Calculated properties

According to r²SCAN, θ-CuAl2 (101)[010] STGB containing Mo substituted for Al (1.08 solute atoms/nm²) (remark: not checked against measurements; a lower structure of the clean boundary exists) has a segregation energy from the same sort of site in bulk CuAl2 (negative if bound) (most stable site) of -0.28 eV.